Calculated properties

compound, space group, system, functional, remark, result
α-molybdenum disilicide, I4/mmm, niobium-for-molybdenum substitution (Nb(Mo)), PBEsol, not checked against measurements, lowest principal value of the elastic dipole (positive if it expands the crystal) 2.8 eV; middle principal value of the elastic dipole (positive if it expands the crystal) 2.8 eV; highest principal value of the elastic dipole (positive if it expands the crystal) 7.5 eV
4H-silicon carbide, -, "pair made of a vacancy on the carbon sublattice and an arsenic-for-silicon substitution (V(C)–As(Si)), energetically preferred configuration in each charge state", r2SCAN, not checked against measurements, "lowest principal value of the elastic dipole (positive if it expands the crystal) (charge -1, Fermi level at the valence band top) -15.7 eV; middle principal value of the elastic dipole (positive if it expands the crystal) (charge -1, Fermi level at the valence band top) 8.2 eV; highest principal value of the elastic dipole (positive if it expands the crystal) (charge -1, Fermi level at the valence band top) 13.6 eV"
hafnium oxide (HfO2), Pca2_1, "pair made of an interstitial hydrogen atom and a fluorine-for-oxygen substitution (H(i)–F(O)), energetically preferred configuration in each charge state", HSE06, not checked against measurements, lowest principal value of the elastic dipole (positive if it expands the crystal) (charge 0) -1.1 eV; middle principal value of the elastic dipole (positive if it expands the crystal) (charge 0) 4.8 eV; highest principal value of the elastic dipole (positive if it expands the crystal) (charge 0) 8.3 eV
diamond cubic silicon, Fd-3m, "pair made of an interstitial cobalt atom and substitutional gallium (Co(i)–Ga(Si)), energetically preferred configuration in each charge state", DD-r²SCAN, -, lowest principal value of the elastic dipole (positive if it expands the crystal) (charge 0) 3.0 eV; middle principal value of the elastic dipole (positive if it expands the crystal) (charge 0) 3.0 eV; highest principal value of the elastic dipole (positive if it expands the crystal) (charge 0) 4.2 eV